Task: estimate the DFT (LDA) result for Rb2Li2AsBr [R3m].
Answer: volume per atom 34 Å³/atom

Task: estimate the DFT-PBE result for MgLa2O4 [I4/mmm, No. 139] (-0.8% isotropic strain within the (001) plane).
Answer: volume per atom 14 Å³/atom

Task: estimate the PET-OMat-S+D3(BJ) (machine-learned potential) result for 1T-SnS2 (-2.4% isotropic strain within the (0001) plane).
Answer: volume per atom 22 Å³/atom

Task: estimate the DFT-r2SCAN result for Pb3Si5 [Pmm2] (+1% biaxial strain in the (001) plane).
Answer: volume per atom 27 Å³/atom